Calculated properties

Task: estimate the PBE0-D3(BJ)//ωB97X-D3(BJ) result for electron-impact ion-pair formation from gas-phase PH2Cl giving PH2⁺ and Cl⁻ (remark: not checked against measurements).
Answer: thermochemical threshold energy at 0 K 9.78 eV

Task: estimate the CCSD(T)//ωB97X-D3(BJ) result for the gas-phase dissociative electron attachment e⁻ + HfH3Cl → HfH2Cl⁻ + H (remark: not checked against measurements).
Answer: thermochemical threshold energy at 0 K 2.45 eV

Q: What does CCSD(T)//ωB97X-D3(BJ) give for the gas-phase dissociative electron attachment e⁻ + ZnEt(SMe) → Zn(SMe) + C2H5⁻ (remark: not checked against measurements)?
A: The thermochemical threshold energy at 0 K is 3.20 eV.

Task: estimate the ωB97M-V//ωB97X-D3(BJ) result for the electron-attachment-induced cleavage of vapor-phase PdOBr into neutral PdBr and the atomic oxygen anion (remark: not checked against measurements; unsure, as CCSD(T) disagrees).
Answer: thermochemical threshold energy at 0 K 0.67 eV

Task: estimate the r²SCAN-D4//ωB97X-D3(BJ) result for the gas-phase dissociative ionization e⁻ + AlMe3(C2H4) → AlMe3⁺ + C2H4 + 2 e⁻ (remark: not checked against measurements).
Answer: thermochemical threshold energy at 0 K 8.99 eV

Task: estimate the CCSD(T)//ωB97X-D3(BJ) result for the electron-attachment-induced cleavage of vapor-phase TiHF2 into neutral TiHF and the atomic fluorine anion (remark: not checked against measurements).
Answer: thermochemical threshold energy at 0 K 3.20 eV

Task: estimate the r²SCAN-D4//ωB97X-D3(BJ) result for the gas-phase ion-pair formation e⁻ + SiMe2(CF3) → SiMe2⁺ + CF3⁻ + e⁻ (remark: not checked against measurements).
Answer: thermochemical threshold energy at 0 K 8.79 eV

Task: estimate the B2GP-PLYP-D3(BJ)//ωB97X-D3(BJ) result for the gas-phase dissociative ionization e⁻ + HfF3(NMe2) → HfF2(NMe2)⁺ + F + 2 e⁻ (remark: not checked against measurements).
Answer: thermochemical threshold energy at 0 K 13.68 eV

Q: What does PBE0-D3(BJ)//ωB97X-D3(BJ) give for the gas-phase dissociative electron attachment e⁻ + GaMe2Et → GaMeEt + CH3⁻ (remark: not checked against measurements)?
A: The thermochemical threshold energy at 0 K is 3.18 eV.

Task: estimate the PBE0-D3(BJ)//ωB97X-D3(BJ) result for the gas-phase dissociative electron attachment e⁻ + InMe2(NEtMe) → InMe2 + NEtMe⁻ (remark: not checked against measurements).
Answer: thermochemical threshold energy at 0 K 2.02 eV

Q: What does ωB97M-V//ωB97X-D3(BJ) give for the reaction Bi(SiH3)3(g) + e⁻ → Bi(SiH3)2(g) + SiH3⁺(g) + 2e⁻ (remark: not checked against measurements)?
A: The thermochemical threshold energy at 0 K is 10.29 eV.

Task: estimate the ωB97M-V//ωB97X-D3(BJ) result for dissociative electron attachment to gas-phase GeH2FCl yielding GeH2F⁻ + Cl (remark: not checked against measurements).
Answer: thermochemical threshold energy at 0 K 2.12 eV

Q: What does r²SCAN-D4//ωB97X-D3(BJ) give for the process e⁻ + Lu(OH)2 → Lu(OH) + OH⁻ (dissociative attachment, gas phase) (remark: not checked against measurements)?
A: The thermochemical threshold energy at 0 K is 3.18 eV.

Q: What does ωB97M-V//ωB97X-D3(BJ) give for the gas-phase dissociative electron attachment e⁻ + SiMe3(OH) → SiMe2(OH)⁻ + CH3 (remark: not checked against measurements)?
A: The thermochemical threshold energy at 0 K is 3.05 eV.

Task: estimate the PBE0-D3(BJ)//ωB97X-D3(BJ) result for H⁺ fragment ion production via e⁻ + TeH(SiH3) → Te(SiH3) + H⁺ + 2e⁻ in the gas phase (remark: not checked against measurements).
Answer: thermochemical threshold energy at 0 K 16.29 eV

Task: estimate the CCSD(T)//ωB97X-D3(BJ) result for the gas-phase ion-pair formation e⁻ + GeH(NMe2) → GeH⁺ + NMe2⁻ + e⁻ (remark: not checked against measurements).
Answer: thermochemical threshold energy at 0 K 10.67 eV

Task: estimate the ωB97M-V//ωB97X-D3(BJ) result for the electron-attachment-induced cleavage of vapor-phase B(SiCl3)Cl2 into neutral B(SiCl3)Cl and the atomic chlorine anion (remark: not checked against measurements).
Answer: thermochemical threshold energy at 0 K 1.56 eV

Task: estimate the B2GP-PLYP-D3(BJ)//ωB97X-D3(BJ) result for dissociative electron attachment to gas-phase RhFCl2 yielding RhFCl⁻ + Cl (remark: not checked against measurements).
Answer: thermochemical threshold energy at 0 K -1.01 eV

Task: estimate the r²SCAN-D4//ωB97X-D3(BJ) result for the gas-phase dissociative ionization e⁻ + Ti(iPr)Cl3 → TiCl3 + iPr⁺ + 2 e⁻ (remark: not checked against measurements).
Answer: thermochemical threshold energy at 0 K 9.47 eV

Task: estimate the PBE0-D3(BJ)//ωB97X-D3(BJ) result for the electron-attachment-induced cleavage of vapor-phase CClI3 into neutral CClI2 and the atomic iodine anion (remark: not checked against measurements).
Answer: thermochemical threshold energy at 0 K -1.46 eV

Q: What does ωB97M-V//ωB97X-D3(BJ) give for the gas-phase dissociative ionization e⁻ + RhCp(CNMe) → RhCp + CNMe⁺ + 2 e⁻ (CNMe: methyl isocyanide) (remark: not checked against measurements; a ground state's spin is unsure)?
A: The thermochemical threshold energy at 0 K is 13.11 eV.

Q: What does PBE0-D3(BJ)//ωB97X-D3(BJ) give for electron-impact ion-pair formation from gas-phase NOI giving NI⁺ and O⁻ (remark: not checked against measurements)?
A: The thermochemical threshold energy at 0 K is 13.96 eV.

Task: estimate the CCSD(T)//ωB97X-D3(BJ) result for I⁺ fragment ion production via e⁻ + HfI3 → HfI2 + I⁺ + 2e⁻ in the gas phase (remark: not checked against measurements; includes a large, rough spin-orbit shift).
Answer: thermochemical threshold energy at 0 K 13.87 eV

Q: What does r²SCAN-D4//ωB97X-D3(BJ) give for dissociative electron attachment to gas-phase InF3 yielding InF2⁻ + F (remark: not checked against measurements)?
A: The thermochemical threshold energy at 0 K is 1.24 eV.